First-principles data

Cu2GeS2Te (space group Imm2), under 12 GPa
functional: r2SCAN+D3(BJ)-ATM+SOC
mean atomic volume: 18 Å^3/atom

Si3Ge2Sn (space group I-4m2), +2.4% uniaxial deformation along [001]
functional: DFT (LDA)
energy relative to the unstrained structure: 3.859 meV/atom
stress along the uniaxial loading direction (positive for tension): 2.378 GPa